Simulation summary

KYSe₂ (R-3m) by r2SCAN+rVV10 => electron effective mass 0.54 m_e
Ca₂Rh₂Al (Immm) by DFT-r2SCAN => states at the Fermi level per eV per atom of its element (Ca 3d) 0.24, states at the Fermi level per eV per atom of its element (Rh 4d) 0.36, states at the Fermi level per eV per atom of its element (Al 3p) 0.31
Ca₂Pd₅Bi (I4mm) by DFT-r2SCAN => permittivity at 633 nm (ε1) -1.1, permittivity at 633 nm (ε2) 16
Ca₄TiN₄ (P-1) by DFT-r2SCAN => elastic constant (C11) 177 GPa, elastic constant (C12) 64.6 GPa, elastic constant (C13) 59.6 GPa, elastic constant (C22) 176 GPa, elastic constant (C23) 65.6 GPa, elastic constant (C33) 150 GPa
K₂ZrAs₂ (Ibam) by r2SCAN+rVV10 => volume 33.7 Å³/atom
Y₄GaGe₃ (Pmm2) by DFT-r2SCAN => plasma frequency 3.50 eV, rms Fermi velocity 4.59 ×10⁵ m/s, resistivity times mean free path 19.0 ×10⁻¹⁶ Ω m², lowest plasma frequency 1.87 eV, highest plasma frequency 5.15 eV, resistivity times mean free path along best axis 8.65 ×10⁻¹⁶ Ω m²
Ag2TeI4 (I4/m) by r2SCAN+rVV10 => nearest neighbours (Ag–I) 2.85 Å, nearest neighbours (Te–I) 2.99 Å
Ra₂YMoO₆ (Immm) by r2SCAN+U => sizes of spin moments (with spin-orbit coupling, Mo) 0.54 μB
La₉Co₂Sn₃ (P-3m1) by DFT-r2SCAN => formation energy -0.49 eV/atom
ZrNI (R-3m) by r2SCAN shifted to the HSE06 gap + spin-orbit coupling => refractive index at 589 nm (across c) 2.81, refractive index at 589 nm (along c) 2.79
PrRe₂ (P6₃/mmc) by DFT-r2SCAN => mean interband ε2 from 800 to 2500 nm 71
Cs₂PtCl₄F₂ (I4/mmm) by r2SCAN + spin-orbit coupling => valence spin splitting 0.00 meV, valence spin splitting coefficient α 0.00 eV Å, conduction spin splitting 0.00 meV, conduction spin splitting coefficient α 0.00 eV Å